Calculated properties

formula & space group & system & functional & remark & result \\
\hline
monoclinic magnesium germanium nitride & Cm & - & r²SCAN & - & rms displacement u_rms of N along [100] at T = 298 K 0.067 Å; rms vibrational amplitude of N in the b direction at 298 K 0.067 Å; rms displacement of N along c at 298 K 0.065 Å \\
monoclinic Rh₂IrZn & Cm & - & r²SCAN & - & electric field gradient Vzz at Ir -6.27 ×10²¹ V/m²; asymmetry parameter η of the Ir EFG tensor 0.52; absolute value of the nuclear quadrupole coupling constant of iridium 124 MHz; highest Ir NQR frequency 64.6 MHz \\
cubic ordered Cd₀.₇₅Zn₀.₂₅S & P4̄3m & cadmium self-interstitial & r2SCAN with HSE06 band edges & further charges may be stable & double donor level (+1/+2) above Ev 2.21 eV; double donor level (+1/+2) below Ec 0.12 eV; donor level (0/+1) above Ev 2.30 eV; donor level (0/+1) below Ec 0.03 eV \\
trigonal Fr₂BiF₆ & P3̄m1 & - & HSE06 & - & calculated direct gap Eg^dir 1.62 eV; calculated Eg^SOC 1.45 eV \\
rhombohedral Fe₆Pd₁₂Pt & R3̄ & - & r2SCAN with spin–orbit coupling & - & anisotropy constant K 1.55 MJ/m³; MCA energy 0.44 meV per magnetic atom; anisotropy field Ba 3.8 T; magnetic hardness parameter 1.37; upper bound on (BH)_max 207 kJ/m³ \\
cubic TiFeRuSi & F4̄3m & - & r²SCAN & - & electron polaron mass 0.76 m₀ \\
monoclinic GeAsSe & C2/m & phosphorus substituting for selenium & HSE06 & - & acceptor level (-1/0) above Ev 0.86 eV; acceptor level (-1/0) below Ec 0.22 eV \\
tetragonal MoCr₂Ni₉ & P4/mmm & - & r2SCAN with spin–orbit coupling & - & anisotropy constant K 0.36 MJ/m³; MCA energy 0.15 meV per magnetic atom; anisotropy field Ba 1.7 T; magnetic hardness parameter 1.24; upper bound on (BH)_max 59 kJ/m³ \\
ZrCoBi & F-43m & holes & HSE06 with spin–orbit coupling & - & peak τ-scaled power factor σS²/τ at 300 K under the constraint abs(S) ≥ 100 μV K⁻¹ 9.1 ×10¹⁰ W/(m K² s) \\
orthorhombic NiRu₄Ir & Amm2 & - & r²SCAN & - & electric field gradient Vzz at Ir 1.43 ×10²¹ V/m²; asymmetry parameter η of the Ir EFG tensor 0.09 \\
rhombohedral Ba₆AgN & R3̄ & - & r²SCAN & - & electric field gradient Vzz at Ba -16.6 ×10²¹ V/m²; asymmetry parameter η of the Ba EFG tensor 0.17; absolute value of the nuclear quadrupole coupling constant of barium 94.9 MHz; highest Ba NQR frequency 47.7 MHz; electric field gradient Vzz at Ag 0.61 ×10²¹ V/m²; asymmetry parameter η of the Ag EFG tensor 0.00 \\
MnNi2Au & I4/mmm & - & r2SCAN with spin–orbit coupling & - & MCA energy 0.19 meV per magnetic atom \\
Ba2Ga & I4/mmm & - & r2SCAN+rVV10 & - & electric field gradient Vzz at Ba 4.98 ×10²¹ V/m²; asymmetry parameter η of the Ba EFG tensor 0.00; absolute value of the nuclear quadrupole coupling constant of barium 28.4 MHz; highest Ba NQR frequency 14.2 MHz; electric field gradient Vzz at Ga -1.38 ×10²¹ V/m²; asymmetry parameter η of the Ga EFG tensor 0.00 \\
rhombohedral Y₂Ir₃Zn & R3̄m & recoil-free γ-ray resonance absorption by iridium-193 & r²SCAN & - & Ir quadrupole splitting -4.75 mm/s; electric field gradient Vzz at Ir -27.8 ×10²¹ V/m²; asymmetry parameter η of the Ir EFG tensor 0.82 \\
Ca8IrBi2 & C2/m & - & r²SCAN & - & mean atoms-in-molecules (AIM) basin volume for Ca 19.8 Å^3; mean atoms-in-molecules (AIM) basin volume for Ir 71.9 Å^3; mean atoms-in-molecules (AIM) basin volume for Bi 61.6 Å^3 \\
tetragonal Cd₅OS₄ & I4̄m2 & cadmium vacancy defect, 4e site (0, 0, 0.22) & HSE06 & further charges may be stable & transition level (+3/+4) above Ev 0.85 eV; transition level (+3/+4) below Ec 0.90 eV; triple donor level (+2/+3) above Ev 0.92 eV; triple donor level (+2/+3) below Ec 0.83 eV; transition level (-2/+2) above Ev 1.33 eV; transition level (-2/+2) below Ec 0.41 eV \\
rhombohedral barium arsenate & R3̄m & lanthanum substituting for barium, Wyckoff 3a (0, 0, 0), at the chemical potential limit that most favors the defect & r2SCAN with HSE06 band edges & - & energy of formation for net charge +1 with the electron chemical potential at the VBM -2.91 eV; energy of formation for net charge 0 with the electron chemical potential at the VBM 2.29 eV; energy of formation for net charge -1 with the electron chemical potential at the VBM 6.04 eV \\
monoclinic Rh₆PtAl & C2/m & - & r²SCAN & - & electric field gradient Vzz at Pt -4.31 ×10²¹ V/m²; asymmetry parameter η of the Pt EFG tensor 0.17 \\
Y3PdAu2In3 & P-62m & 197Au Mössbauer spectrum & r²SCAN & - & Au quadrupole splitting 2.56 mm/s; electric field gradient Vzz at Au 24.2 ×10²¹ V/m²; asymmetry parameter η of the Au EFG tensor 0.00 \\
monoclinic PtAuGa₂ & C2/m & recoil-free γ-ray resonance absorption by gold-197 & r²SCAN & - & Au quadrupole splitting -3.74 mm/s; electric field gradient Vzz at Au -35.2 ×10²¹ V/m²; asymmetry parameter η of the Au EFG tensor 0.04 \\
hexagonal MnIrGe & P6̄2m & - & r2SCAN with spin–orbit coupling & - & MCA energy -1.0 meV per magnetic atom \\
orthorhombic V₆Rh₅Pt & Immm & - & r²SCAN & - & electric field gradient Vzz at Pt 6.63 ×10²¹ V/m²; asymmetry parameter η of the Pt EFG tensor 0.17 \\
orthorhombic Ti₆MoFe₅ & Cmmm & - & r2SCAN with spin–orbit coupling & - & m_orb(Mo) for M ∥ a 0.007 μ_B; Mo orbital magnetic moment (spin quantization axis along c) 0.008 μ_B \\
monoclinic GeSiS₃ & P2₁/c & CB electrons & r2SCAN with spin–orbit coupling & - & Seebeck coefficient α for a doping density of 1e+21/cm³ at 300 K -19 μV/K \\
Zr8FeRh3 & C222 & - & r2SCAN with spin–orbit coupling & - & anisotropy constant K 0.039 MJ/m³; MCA energy 0.058 meV per magnetic atom \\
stillwellite-type LaSiBO₅ & P3₁ & germanium substituting for boron, at the allowed chemical potentials that minimize its formation energy & r2SCAN with HSE06 band edges & - & energy of formation for net charge +1 with the electron chemical potential at the VBM -1.84 eV \\
orthorhombic AgPdRhO₄ & Imma & - & HSE06 with spin–orbit coupling & - & number density of carriers of each sign without doping at 900 K 2.8e+17 cm^-3 \\
ζ-dimanganese nitride & - & - & r2SCAN with spin–orbit coupling & - & μ_orb of Mn (spins ∥ [0 0.43 1]) 0.003 μ_B; m_orb(Mn) for M ∥ a 0.004 μ_B \\
rhombohedral Zr₆IrIn & R3̄ & - & r²SCAN & - & absolute value of the nuclear quadrupole coupling constant of iridium 104 MHz; highest Ir NQR frequency 52.0 MHz; electric field gradient Vzz at In 0.10 ×10²¹ V/m²; absolute value of the nuclear quadrupole coupling constant of indium 1.82 MHz; highest In NQR frequency 0.303 MHz \\
Fe2Co4Ga2C & I4/mmm & - & r2SCAN with spin–orbit coupling & - & anisotropy constant K 0.26 MJ/m³; MCA energy 0.027 meV per magnetic atom \\
CaB4O7 & Pmn21 & Ge on B's site, site 4b at 0.12 0.67 0.49, in the growth that favours it most & r2SCAN with HSE06 band edges & - & energy of formation for net charge +1 with the electron chemical potential at the VBM -1.32 eV \\
rhombohedral Mg₃Cr₃O₈ & R3̄m & - & HSE06 & - & calculated bandgap 0.40 eV \\